Simulation summary

When C2CsO2 [No. 12] (+2.4% [010] uniaxial strain, lateral dimensions fixed) is calculated with DFT (PBEsol), the lowest optical phonon frequency at Γ (imaginary shown as negative) is 48.23 cm-1, the average high-frequency dielectric constant is 2.729 and the static refractive index n(0) averaged over directions is 1.652.
We ran BEEF-vdW on ordered HfSn0.5Si0.5O4 [No. 35] and found that its lowest optical phonon frequency at Γ (imaginary shown as negative) is 82.08 cm-1.
When Ba2CaS3 [Immm] (on the lattice of Ba2SrS3) is calculated with DFT (PBEsol), the lowest optical phonon frequency at Γ (imaginary shown as negative) is 45.70 cm-1, the average high-frequency dielectric constant is 4.987 and the static refractive index n(0) averaged over directions is 2.233.
We ran DFT (PBEsol) on Na4Zn [No. 139] and found that its lowest optical phonon frequency at Γ (imaginary shown as negative) is 49.83 cm-1.
We ran PET-OMat-S (machine-learned potential) on CaCu2P [No. 119] and found that its lowest optical phonon frequency at Γ (imaginary shown as negative) is 92.57 cm-1.
When ordered CdS0.25Se0.25Te0.5 [No. 156] is calculated with DFT (LDA), the lowest optical phonon frequency at Γ (imaginary shown as negative) is 23.48 cm-1.
When HfRhCuAl [F-43m] is calculated with DFT (PBEsol), the lowest optical phonon frequency at Γ (imaginary shown as negative) is 109.8 cm-1, the electron-phonon coupling constant λ is 0.731 and the electron mean free path λ (300 K) is 2.553 nm.
We ran DFT (PBEsol) on ordered Cs0.5Rb0.5CaSb [No. 99] and found that its lowest optical phonon frequency at Γ (imaginary shown as negative) is 45.53 cm-1, its average high-frequency dielectric constant is 6.319 and its static refractive index n(0) averaged over directions is 2.514.
When ClSbTe [No. 12] is calculated with r²SCAN+D3(BJ), the lowest optical phonon frequency at Γ (imaginary shown as negative) is 38.78 cm-1.
When C2HfNb2 [No. 71] is calculated with DFT (r2SCAN), the lowest optical phonon frequency at Γ (imaginary shown as negative) is 131.2 cm-1.
We ran DFT (PBEsol) on IrSi2 [No. 140] and found that its lowest optical phonon frequency at Γ (imaginary shown as negative) is 89.55 cm-1.
We ran PET-OMat-S (machine-learned potential) on CrGaMn2 [No. 225] ((001) in-plane biaxial strain of +2.4%, no out-of-plane cell relaxation) and found that its lowest optical phonon frequency at Γ (imaginary shown as negative) is 132.0 cm-1.